DFT results

According to HSE06-D3(BJ)//r²SCAN+rVV10, the etch step NF3(g) → F (on 1 C) + NF2 (near the surface, with no covalent bond to it) (NF3 breaking its N-F bond) on symmetric-dimer (2×1) reconstruction of bare diamond(100) (1.01 nm² cell) (remark: its k-points omit Γ, so the gap may be too wide; r2SCAN+rVV10's magnetism here may be an artefact) has a calculated initial thin-slab band gap including surface states of 2.64 eV, a slab valence band maximum (VBM) including surface states, relative to vacuum, before reaction of -6.36 eV, a lowest unoccupied level of the slab relative to the vacuum level before reaction of -3.73 eV and a calculated thin-slab bandgap (transition state, surface states included) of 2.23 eV.

At the HSE06-D3(BJ)//r²SCAN+rVV10 level, the reaction O-H* + TiCl4 → O-TiCl3* + HCl (first ligand exchange) on hydroxylated α-Al2O3(1-102) (4.1 terminal OH nm⁻², 4.1 bridging OH nm⁻²) (1.22 nm² cell) (remark: other bonds change too) shows a calculated E_gap (thin slab, incl. surface states, after reaction, any gas product removed) of 4.34 eV, a vacuum-aligned highest occupied eigenvalue of the slab in the final state without any gas-phase product of -8.07 eV and a lowest unoccupied orbital energy of the slab on the vacuum scale after the step, once any gaseous product has left of -3.73 eV.

At the HSE06-D3(BJ)//r²SCAN+rVV10 level, the etch step Cl2(g) → Cl (held as an anion, near the surface but with no covalent bond to it) + Cl (on the site's neighbour Si), with the surface's Si-Si parted, and Si-H formed (the first reaction of Cl2 near the Si-Si chain bond of (*Si)(*SiH)2SiH) on Si(110) surface with each topmost Si atom bonded to one H atom (1.25 nm² cell) (remark: its k-points omit Γ, so the gap may be too wide; the path was followed in a higher electronic state) shows a calculated post-reaction thin-slab bandgap (products adsorbed, surface states included) of 0.76 eV.

At the HSE06-D3(BJ)//r²SCAN+rVV10 level, the reaction AsH2C(CH3)3(g) + Cl* → AsHC(CH3)3* + HCl(g) (exchange with a surface group; the molecule's H atom bonds to the surface group's Cl atom, and the rest of the molecule stays on the surface) at a surface In atom on otherwise clean InP(001)-2×4 with mixed dimers (a neighbouring P bears H, 2.77 nm² cell) (remark: its k-points omit Γ, so the gap may be too wide) shows a calculated band gap of the thin slab before the reaction step (surface states included) of 1.65 eV, a highest occupied orbital energy E_HOMO of the unreacted slab (vacuum level at zero) of -5.16 eV, a slab LUMO energy relative to vacuum before the reaction step of -3.51 eV, a calculated electronic gap of the thin slab model with its surface states in the TS structure of 1.27 eV, a calculated E_gap (thin slab, incl. surface states, after reaction, any gas product removed) of 1.19 eV and a vacuum-aligned highest occupied eigenvalue of the slab in the final state without any gas-phase product of -3.93 eV.

At the HSE06-D3(BJ)//r²SCAN+rVV10 level, the etch step (*Si)2GeH2 → the surface without it + GeH2(g) (GeH2 leaving; once the site has reacted with 1 H2) on Si0.5Ge0.5(100)-(2×1):H (one H per dimer atom) (at the Ge that starts bonded to H at 1.53, H at 1.54, Si at 2.39 and Si at 2.40 Å, whose 2.40 Å bond breaks, whose 2.39 Å bond breaks, 1.22 nm² cell) (remark: its k-points omit Γ, so the gap may be too wide; one random arrangement of the alloy) shows a calculated initial thin-slab band gap including surface states of 2.12 eV, a slab valence band maximum (VBM) including surface states, relative to vacuum, before reaction of -5.26 eV, a lowest unoccupied level of the slab relative to the vacuum level before reaction of -3.15 eV, a calculated gap between the highest occupied and lowest unoccupied levels of the thin slab, surface states included, after the step and loss of any gaseous product of 1.04 eV, a vacuum-aligned highest occupied level of the product slab, free of gaseous products of -5.34 eV and a lowest unoccupied orbital energy ε_LUMO of the slab relative to E_vac (post-step, any volatile product removed) of -4.31 eV.

At the HSE06-D3(BJ)//r²SCAN+rVV10 level, the reaction O-SiH2(NHtBu)* + NH2 → O-SiH(NHtBu)* + NH3 (hydrogen abstraction by a radical; following O-H* + SiH2(NHtBu)2 → O-SiH2(NHtBu)* + tBuNH2; the grafted Si is bonded to one O of the surface) on (101) face of α-cristobalite (SiO2) bearing 4.9 single silanols (≡Si–OH) per square nanometre (1.63 nm² cell) shows a calculated band gap of the thin slab before the reaction step (surface states included) of 6.12 eV, a highest occupied orbital energy E_HOMO of the unreacted slab (vacuum level at zero) of -7.12 eV, a slab LUMO energy relative to vacuum before the reaction step of -1.00 eV, a calculated electronic gap of the thin slab model with its surface states in the TS structure of 3.37 eV, a calculated E_gap (thin slab, incl. surface states, after reaction, any gas product removed) of 2.92 eV and a vacuum-aligned highest occupied eigenvalue of the slab in the final state without any gas-phase product of -5.34 eV.

At the HSE06-D3(BJ)//r²SCAN+rVV10 level, the reaction O-H* + SiH2(NEt2)2 → O-SiH2(NEt2)* + HNEt2 (first ligand exchange) on hydroxylated monoclinic HfO2(001), with 7.6 bridging OH per nm² (1.06 nm² cell) shows a calculated band gap of the thin slab before the reaction step (surface states included) of 5.94 eV, a highest occupied orbital energy E_HOMO of the unreacted slab (vacuum level at zero) of -7.85 eV, a slab LUMO energy relative to vacuum before the reaction step of -1.92 eV, a calculated E_gap (thin slab, incl. surface states, after reaction, any gas product removed) of 4.99 eV, a vacuum-aligned highest occupied eigenvalue of the slab in the final state without any gas-phase product of -6.84 eV and a lowest unoccupied orbital energy of the slab on the vacuum scale after the step, once any gaseous product has left of -1.85 eV.

At the HSE06-D3(BJ)//r²SCAN+rVV10 level, the etch step *Al + *OH + HCl(g) + H2O(g) → *Al-Cl + H2O(g) + H2O(g) (HCl turning OH into H2O, with H2O as the proton's relay) on AlN(0001) with 75% of the top-layer Al atoms terminated by OH and 25% by H2O (1.00 nm² cell) (remark: one edge is a state of the slab's back; the polar slab has an unscreened field; the surface is metastable, as it has a lower form) shows a calculated initial thin-slab band gap including surface states of 4.01 eV, a slab valence band maximum (VBM) including surface states, relative to vacuum, before reaction of -7.56 eV and a lowest unoccupied level of the slab relative to the vacuum level before reaction of -3.55 eV.

According to HSE06-D3(BJ)//r²SCAN+rVV10, a neutral S atom on Si's site in hydrogen-terminated Si(001)-2×1 surface with an in-plane strain of −3.0% (2.22 nm² cell) (remark: a carrier lies partly on the slab's underside; includes a rearrangement of the surface; its electronic state is in doubt; its k-points omit Γ, so the gap may be too wide) has a calculated gap of the thin slab with its surface states (with S in the ninth atomic layer) of 0.38 eV, a highest occupied level of the slab (with S in the ninth atomic layer, relative to vacuum) of -3.95 eV and a lowest unoccupied level of the slab (with S in the ninth atomic layer, relative to vacuum) of -3.57 eV.

At the HSE06-D3(BJ)//r²SCAN+rVV10 level, the reaction AsH3(g) → AsH2* + H* (dissociative adsorption; AsH2 goes to the Ga atom and H to the N atom) at two bonded surface atoms (bare Ga and bare N) on clean (11-20) surface of GaN (1.14 nm² cell) (remark: its k-points omit Γ, so the gap may be too wide) shows a calculated band gap of the thin slab before the reaction step (surface states included) of 3.94 eV, a highest occupied orbital energy E_HOMO of the unreacted slab (vacuum level at zero) of -6.65 eV, a slab LUMO energy relative to vacuum before the reaction step of -2.70 eV, a calculated electronic gap of the thin slab model with its surface states in the TS structure of 3.17 eV and a calculated electronic gap of the thin slab model with its surface states after reaction and before any product desorbs of 3.18 eV.

According to r²SCAN+rVV10, the etch step COF2(g) → COF (on 1 As) + F (on 1 In) (COF2 breaking its C-F bond) on adsorbate-free In0.5Ga0.5As(110) (1.46 nm² cell) (remark: its k-points omit Γ, so the gap may be too wide; the alloy is an ordered stand-in) has a calculated initial thin-slab band gap including surface states of 1.64 eV and a calculated post-reaction thin-slab bandgap (products adsorbed, surface states included) of 1.60 eV.

At the HSE06-D3(BJ)//r²SCAN+rVV10 level, the etch step (*Ge)2(*GeH)Ge(OH) + HF(g) + H2O(g) → (*Ge)(*GeH)GeF(OH) + *GeH + H2O(g) (HF breaking the Ge-Ge back bond, with H2O as the proton's relay) on germanium (100)-(2×1) surface whose dimers each carry one OH and one H, with OH always on the same side of the row (at the Ge that starts bonded to O at 1.80, Ge at 2.44, Ge at 2.45 and Ge at 2.52 Å, whose 2.44 Å bond breaks, 1.28 nm² cell) (remark: its k-points omit Γ, so the gap may be too wide) shows a calculated initial thin-slab band gap including surface states of 1.77 eV, a slab valence band maximum (VBM) including surface states, relative to vacuum, before reaction of -5.31 eV, a lowest unoccupied level of the slab relative to the vacuum level before reaction of -3.54 eV, a calculated thin-slab bandgap (transition state, surface states included) of 1.64 eV, a calculated gap between the highest occupied and lowest unoccupied levels of the thin slab, surface states included, after the step and loss of any gaseous product of 1.79 eV and a vacuum-aligned highest occupied level of the product slab, free of gaseous products of -5.67 eV.

At the HSE06-D3(BJ)//r²SCAN+rVV10 level, the etch step CH2F2(g) → CH2F (on 1 O and 1 Zn) + F (on 1 Zn), with the surface's Zn-O formed, and Zn-O parted (CH2F2 breaking its C-F bond) on bare wurtzite ZnO(10-10) (1.34 nm² cell) shows a calculated initial thin-slab band gap including surface states of 2.51 eV, a slab valence band maximum (VBM) including surface states, relative to vacuum, before reaction of -6.72 eV, a lowest unoccupied level of the slab relative to the vacuum level before reaction of -4.21 eV, a calculated thin-slab bandgap (transition state, surface states included) of 2.53 eV and a calculated post-reaction thin-slab bandgap (products adsorbed, surface states included) of 2.56 eV.

According to HSE06-D3(BJ)//r²SCAN+rVV10, the etch step (*N)2(*NH)SiCl + HF(g) + HF(g) → (*N)(*NH)SiClF + *NH + HF(g) (HF breaking the Si-N back bond (to *N), with a second HF as the proton's relay) on Cl/NH-terminated β-Si3N4(0001) (6.0 Cl/nm², 6.0 NH/nm²) (1.50 nm² cell) (remark: one edge is a state of the slab's back; the saddle covers only a later part of the step) has a calculated thin-slab bandgap (transition state, surface states included) of 4.86 eV.

According to r²SCAN+rVV10, the etch step (*Si)3CH + F2(g) → (*Si)2CHF + *SiF (F2 breaking the C-Si back bond) on 4H-SiC(000-1) slab whose top-layer C atoms are each capped with a single H (0.98 nm² cell) (remark: on the hexagonally stacked one of this polytype's two terraces) has a calculated initial thin-slab band gap including surface states of 2.93 eV and a calculated gap between the highest occupied and lowest unoccupied levels of the thin slab, surface states included, after the step and loss of any gaseous product of 2.87 eV.

According to HSE06-D3(BJ)//r²SCAN+rVV10, the reaction O-H* + W(NtBu)2(NMe2)2 → O-W(NtBu)2(NMe2)* + HNMe2 (first ligand exchange) on amorphous InGaZnO4 with a surface OH density of 6.9 nm⁻² (1.16 nm² cell) (remark: one patch of a glass that a learned potential made) has a calculated band gap of the thin slab before the reaction step (surface states included) of 3.00 eV, a highest occupied orbital energy E_HOMO of the unreacted slab (vacuum level at zero) of -6.68 eV, a slab LUMO energy relative to vacuum before the reaction step of -3.68 eV, a calculated E_gap (thin slab, incl. surface states, after reaction, any gas product removed) of 2.50 eV, a vacuum-aligned highest occupied eigenvalue of the slab in the final state without any gas-phase product of -5.86 eV and a lowest unoccupied orbital energy of the slab on the vacuum scale after the step, once any gaseous product has left of -3.36 eV.

At the HSE06-D3(BJ)//r²SCAN+rVV10 level, the etch step (*O)2Si(OH)2 + H2O(g) + H2O(g) → (*O)Si(OH)3 + *OH + H2O(g) (H2O breaking the Si-O back bond, with a second H2O as the proton's relay; once the site has reacted with 1 H2O) on a-Si2N2O (1.7 NH2 nm⁻², 3.4 OH nm⁻², 3.4 NH nm⁻²) (at the Si that starts bonded to O at 1.61, O at 1.62, O at 1.64 and O at 1.65 Å, whose 1.65 Å bond breaks, 1.18 nm² cell) (remark: one patch of a glass that a learned potential made; one site of one small amorphous model; the reference surface relaxed to a lower form; the surface is metastable, as it has a lower form) shows a calculated initial thin-slab band gap including surface states of 5.21 eV, a slab valence band maximum (VBM) including surface states, relative to vacuum, before reaction of -6.57 eV, a lowest unoccupied level of the slab relative to the vacuum level before reaction of -1.35 eV and a calculated thin-slab bandgap (transition state, surface states included) of 5.20 eV.

At the HSE06-D3(BJ)//r²SCAN+rVV10 level, the etch step *PH2 + *PH → *P + PH3(g) (PH3 forming from PH2 and a neighbouring PH; once the site has reacted with 3 HBr) on adsorbate-free GaP(110) (1.25 nm² cell) (remark: its k-points omit Γ, so the gap may be too wide; the initial surface may have a lower form) shows a calculated initial thin-slab band gap including surface states of 2.16 eV, a slab valence band maximum (VBM) including surface states, relative to vacuum, before reaction of -6.50 eV and a lowest unoccupied level of the slab relative to the vacuum level before reaction of -4.35 eV.

According to r²SCAN+rVV10, the etch step *AsH2 + *AsH → *As + AsH3(g) (AsH3 forming from AsH2 and a neighbouring AsH; once the site has reacted with 3 HCl) on adsorbate-free GaAs(110) (1.35 nm² cell) (remark: its k-points omit Γ, so the gap may be too wide) has a calculated thin-slab bandgap (transition state, surface states included) of 1.66 eV.

According to HSE06-D3(BJ)//r²SCAN+rVV10, the etch step *OH + *OH → *O + H2O(g) (H2O forming from OH and a neighbouring OH; once the site has reacted with 2 HBr) on clean bixbyite Y2O3(111) surface (1.94 nm² cell) (remark: the saddle may be that of another motion) has a calculated thin-slab bandgap (transition state, surface states included) of 4.36 eV.

According to HSE06-D3(BJ)//r²SCAN+rVV10, a neutral Bi atom on Si's site in H-covered Si(001)-2×1, strained by −3.0% in its plane (2.22 nm² cell) (remark: a state is metallic, and so sensitive to the k-mesh; its electronic state is in doubt; its k-points omit Γ, so the gap may be too wide) has a calculated gap of the thin slab with its surface states (with Bi in the third atomic layer (between the dimer rows)) of 0.10 eV, a highest occupied level of the slab (with Bi in the third atomic layer (between the dimer rows), relative to vacuum) of -3.56 eV, a lowest unoccupied level of the slab (with Bi in the third atomic layer (between the dimer rows), relative to vacuum) of -3.45 eV, a calculated gap of the thin slab with its surface states (with Bi in the third atomic layer (under a dimer row)) of 0.08 eV, a calculated gap of the thin slab with its surface states (with Bi in the fourth atomic layer (between the dimer rows)) of 0.08 eV and a calculated gap of the thin slab with its surface states (with Bi in the fourth atomic layer (under a dimer row)) of 0.06 eV.

According to HSE06-D3(BJ)//r²SCAN+rVV10, the etch step *GaF2 + *O + HF(g) + H2O(g) → *GaF2-F + *O-H + H2O(g) (HF splitting its H-F bond over GaF2 and O, with H2O as the proton's relay) on fluorinated β-Ga2O3(010) (2.9 nm⁻² terminal F, 8.7 nm⁻² bridging F) (at a site with one Ga that starts bonded to F at 1.75, F at 1.99, O at 1.87, O at 1.87 and O at 2.05 Å, 1.37 nm² cell) (remark: the surface is metastable, as it has a lower form) has a calculated initial thin-slab band gap including surface states of 4.51 eV, a slab valence band maximum (VBM) including surface states, relative to vacuum, before reaction of -9.86 eV, a lowest unoccupied level of the slab relative to the vacuum level before reaction of -5.35 eV, a calculated thin-slab bandgap (transition state, surface states included) of 4.48 eV, a calculated gap between the highest occupied and lowest unoccupied levels of the thin slab, surface states included, after the step and loss of any gaseous product of 4.48 eV and a vacuum-aligned highest occupied level of the product slab, free of gaseous products of -9.90 eV.